Formula, Case, Theory, Remark, Electronic energy of the doublet relative to the quartet [eV]
gaseous Fe(cod)⁻, "quartet, anion of: (1,5-cyclooctadiene)iron", r2SCAN-D4//ωB97X-D3(BJ), "the doublet is spin-contaminated, so the true gap may differ much; a ground state's spin is unsure; more diffuse functions might bind the anion more", 0.20
gaseous Cr(CO)4(NH3)⁺, "quartet, cation of: amminetetracarbonylchromium", PBE0-D3(BJ)//ωB97X-D3(BJ), a ground state's spin is unsure, 0.20
gaseous Co(EtCp)(OH), name: (ethylcyclopentadienyl)(hydroxo)cobalt, PBE0-D3(BJ)//ωB97X-D3(BJ), "the doublet is spin-contaminated, so the true gap may differ much", 0.56